formula	space group	method	remark	alloy formation enthalpy from the Pm parent compounds Y4O3S3 and Lu4O3S3 [meV per atom]
Y3LuO3S3	Pm	DFT (r2SCAN)	doubtful: it includes the strain energy of another functional's geometry	6.971